Compound & Symmetry & Case & Theory & Result & experiment \\
\hline
LaIrAs & I41md & - & r2SCAN+rVV10 & theoretical density 10.26 g/cm3; ΔE vs. competing phases 66 meV atom⁻¹; crystal binding energy relative to isolated atoms 6.12 eV per atom; D(E$_{F}$) 0.51 per eV per atom & - \\
LiGa$_{2}$TaO$_{6}$ & R3, no. 146 & - & DFT (r2SCAN) & theoretical density 6.95 g/cm3; ΔE vs. competing phases 66 meV atom⁻¹; crystal binding energy relative to isolated atoms 5.68 eV per atom & - \\
GeS & P1, no. 1 & - & r2SCAN+D4 & theoretical density 4.01 g/cm3 & GeS (amorphous): density = 3.31 g/cm³ \\
BaOs$_{2}$P$_{2}$ & I4/mmm, no. 139 & - & DFT (r2SCAN) & theoretical density 9.55 g/cm3; ΔE vs. competing phases -131 meV atom⁻¹; crystal binding energy relative to isolated atoms 5.82 eV per atom; D(E$_{F}$) 0.34 per eV per atom & - \\
ScAlO$_{3}$ perovskite & Pnma, no. 62 & - & DFT (r2SCAN) & theoretical density 4.29 g/cm3; ΔE vs. competing phases 14 meV atom⁻¹; crystal binding energy relative to isolated atoms 6.80 eV per atom & density = 4.28 g/cm³ (perovskite) \\
La$_{3}$Pb & Pm$\bar{3}$m, no. 221 & - & DFT-PBE & theoretical density 7.85 g/cm3; ΔE vs. competing phases -13 meV atom⁻¹; crystal binding energy relative to isolated atoms 4.30 eV per atom; D(E$_{F}$) 1.48 per eV per atom & - \\
SrBe$_{2}$Si$_{2}$O$_{7}$ & Pmn2$_{1}$, no. 31 & - & DFT (r2SCAN) & theoretical density 3.56 g/cm3; ΔE vs. competing phases -8 meV atom⁻¹; crystal binding energy relative to isolated atoms 6.35 eV per atom & - \\
MnBrCl & Pmm2, no. 25 & - & r2SCAN+rVV10 & theoretical density 3.40 g/cm3; ΔE vs. competing phases 79 meV atom⁻¹; crystal binding energy relative to isolated atoms 3.45 eV per atom & - \\
HfNF & Pmmn, no. 59 & - & DFT (r2SCAN) & theoretical density 8.80 g/cm3; ΔE vs. competing phases 77 meV atom⁻¹; crystal binding energy relative to isolated atoms 6.78 eV per atom & - \\
Ac$_{2}$MgO$_{4}$ & Cmce, no. 64 & - & DFT (r2SCAN) & theoretical density 8.76 g/cm3; ΔE vs. competing phases 7 meV atom⁻¹; crystal binding energy relative to isolated atoms 6.29 eV per atom & - \\
Cs2PdPt2S4 & Fddd & - & r2SCAN+rVV10 & theoretical density 6.30 g/cm3; ΔE vs. competing phases -5 meV atom⁻¹; crystal binding energy relative to isolated atoms 4.28 eV per atom & - \\
CdSb$_{2}$Te$_{4}$ & R$\bar{3}$m, no. 166 & - & r2SCAN+rVV10 & theoretical density 6.54 g/cm3; crystal binding energy relative to isolated atoms 2.64 eV per atom & - \\
Gd$_{3}$Lu$_{2}$Pt$_{2}$Pb & I$\bar{4}$2m, no. 121 & - & DFT (r2SCAN) & theoretical density 11.39 g/cm3; ΔE vs. competing phases 59 meV atom⁻¹; crystal binding energy relative to isolated atoms 5.27 eV per atom; D(E$_{F}$) 0.87 per eV per atom & - \\
SrUO$_{4}$ & Pbcm, no. 57 & - & r2SCAN+rVV10 & theoretical density 7.32 g/cm3; ΔE vs. competing phases 33 meV atom⁻¹; crystal binding energy relative to isolated atoms 6.69 eV per atom & - \\
SrPt$_{3}$P & P4/nmm, no. 129 & - & DFT (r2SCAN) & theoretical density 12.68 g/cm3; ΔE vs. competing phases -33 meV atom⁻¹; crystal binding energy relative to isolated atoms 5.37 eV per atom; D(E$_{F}$) 0.45 per eV per atom & - \\
Cs2Pt3Si4 & Ibam & no spin & r2SCAN+rVV10 & theoretical density 6.92 g/cm3; crystal binding energy relative to isolated atoms 4.77 eV per atom; D(E$_{F}$) 0.13 per eV per atom & - \\